Calculated properties

dehydroxylated α-quartz SiO2(0001) with siloxane bridges, etch step (*O)SiF3 + HF(g) → *OH + SiF4(g) (HF breaking the last Si-O back bond; once the site has reacted with 3 HF), simulation cell of 1.44 nm² / r2SCAN+rVV10 / Si-F distance at the transition state (a bond that the reaction forms) 1.82 Å / O-H distance at the transition state (a bond that the reaction forms) 1.19 Å / scissile F–H bond length in the transition structure 1.20 Å / scissile Si–O bond length in the transition structure 1.76 Å / lower bound on the wavenumber of the unstable (imaginary) mode at the TS 819 cm-1